Calculated properties

Crystal & Symmetry & Theory & Offset of the lowest direct gap above the band gap computed with DD-r²SCANH [eV] \\
\hline
monoclinic InNbMoO$_7$ & #11 & DD-r2SCANH with spin-orbit coupling & 0.00 \\
cubic Ca$_3$CdSe$_4$ & #221 & DD-r2SCANH with spin-orbit coupling & 0.03 \\
tetragonal KInTe$_2$ & #140 & DD-r2SCANH with spin-orbit coupling & 0.38 \\
tetragonal TlGaF$_4$ & #140 & DD-r2SCANH with spin-orbit coupling & 0.00 \\
tetragonal Ba$_3$Lu$_2$O$_5$Cl$_2$ & #139 & DD-r2SCANH with spin-orbit coupling & 0.00 \\
CsAlAs2Se5 & P1 & DD-r2SCANH with spin-orbit coupling & 0.35 \\
triclinic Na$_8$GaAl$_4$HSi$_6$BO$_{26}$F & #1 & DD-r2SCANH with spin-orbit coupling & 0.00 \\
monoclinic LiAgZnSiO$_4$ & #7 & DD-r2SCANH with spin-orbit coupling & 0.58 \\
rhombohedral Cd$_2$AlTaO$_6$ & #148 & DD-r2SCANH with spin-orbit coupling & 0.00 \\
monoclinic AgCuMgSiTe$_4$ & #7 & DD-r2SCANH with spin-orbit coupling & 0.13 \\
monoclinic HfGe$_2$MoTe$_3$O$_2$F$_{16}$ & #5 & DD-r2SCANH with spin-orbit coupling & 0.01 \\
monoclinic Sr$_4$CaMgAl$_4$N$_8$ & #5 & DD-r2SCANH with spin-orbit coupling & 0.00 \\